formula & symmetry & system & method & result \\
\hline
monoclinic ordered Sn$_{0.25}$Si$_{0.75}$ & Cm, no. 8 & on the lattice of GeSi3 & PET-MAD-S 1.6 (machine-learned potential) & lowest optical phonon at the zone centre (negative if imaginary) 48.13 cm⁻¹ \\
rhombohedral SrAg$_{2}$PbCl$_{6}$ & R$\bar{3}$, no. 148 & +1.5% uniaxial strain along [1-100] & LDA & lowest optical phonon at the zone centre (negative if imaginary) 23.95 cm⁻¹ \\
rhombohedral KAuF$_{6}$ & R$\bar{3}$m, no. 166 & - & optPBE-vdW & lowest optical phonon at the zone centre (negative if imaginary) -54.55 cm⁻¹ \\
cubic NbPt$_{3}$ & Pm$\bar{3}$m, no. 221 & - & N12 & lowest optical phonon at the zone centre (negative if imaginary) 101.3 cm⁻¹ \\
tetragonal In$_{6}$AlP$_{7}$ & I$\bar{4}$m2, no. 119 & - & PBEsol & lowest optical phonon at the zone centre (negative if imaginary) 43.23 cm⁻¹ \\
rhombohedral MgCdZn$_{2}$Te$_{4}$ & R3m, no. 160 & - & r2SCAN & lowest optical phonon at the zone centre (negative if imaginary) 26.18 cm⁻¹; mean lattice thermal conductivity at 300 K 5.511 W/(m K); lattice thermal conductivity across the c axis at 300 K 6.267 W/(m K); mean lattice thermal conductivity at 300 K with a single isotope of each element 5.673 W/(m K) \\
orthorhombic ordered MoSn$_{1.5}$Ge$_{0.5}$ & Fmm2, no. 42 & on the lattice of Mo2Sn3Pb & PBEsol & lowest optical phonon at the zone centre (negative if imaginary) 93.24 cm⁻¹ \\
Mg2CdZn3Te6 & P3m1 & +2.4% biaxial strain in the (0001) plane & PBEsol & lowest optical phonon at the zone centre (negative if imaginary) 21.44 cm⁻¹ \\